DFT results

HSE06 ΔSCF on r2SCAN+rVV10 geometries gives a surface Hf atom (bonded to 6 O, and to N of the adsorbate; 1.7 Å below the adsorbate-free surface's top heavy atom) beside intact adsorbed NH on hydroxylated monoclinic HfO<sub>2</sub>(-111) surface (2.3 terminal OH/nm², 2.3 bridging OH/nm²) (coverage 0.76 per nm²) (remark: its lab check passed, but had no case like this; its calibration, in a metal, may not carry over; less sure for a transition metal in a compound) a Hf 4f7/2 binding energy (referenced to the vacuum level of the adsorbate-free surface, calibrated to one measured line) of 21.22 eV.